formula	case	theory	remark	result
bare monoclinic HfO2(-111)	Cl atom (in Cl4Nb; bonded to Nb, and to Hf of the surface; one of 3 alike) of reacted NbCl5 (split into Cl4Nb (on Hf and O) and Cl (on Hf)), coverage 0.76 per nm²	PBEsol ΔSCF on r2SCAN+rVV10 geometries	not checked against measurements; other products may be lower	Cl 2p3/2 chemical shift referenced to gas-phase NbCl$_5$, mean of 5 Cl bonded to Nb -1.89 eV
bare amorphous Al2O3	Cl atom (bonded to Zr; 1.7 Å above the adsorbate-free surface's top heavy atom) of intact adsorbed ZrCl4, coverage 0.90 per nm²	PBEsol ΔSCF on r2SCAN+rVV10 geometries	not checked against measurements; one small patch, and a learned potential made the glass; at best metastable, as a reacted form is lower	Cl 2p3/2 core-electron binding energy shift (ΔCEBE) relative to Cl bound to Zr in an isolated ZrCl$_4$ molecule -1.31 eV